Computed values

At the LAK on r²SCAN geometries level, a Ga atom (neighbours O at 1.83, 1.85 and 1.92 Å; nearest metal Zn at 2.64 Å; 2.44 Å from the defect) with the most spin in its sphere at an O vacancy holding one H (charge 0; as H on metal; the missing O was bonded to 2 Ga and 2 Zn; nearest metals Zn at 1.9 Å, Zn at 2.0 Å, Ga at 2.4 Å, Ga at 2.4 Å and Zn at 3.1 Å) in amorphous Ga-Zn oxide (Ga:Zn = 1:1) (remark: a learned potential made the glass; this form is never the stable one in HSE06) shows an atomic s spin population ρs in the PAW sphere of 0.101 electrons, a p-orbital spin population in the atom's PAW sphere of 0.098 electrons and an atomic d spin population ρd within the PAW radius of 0.009 electrons.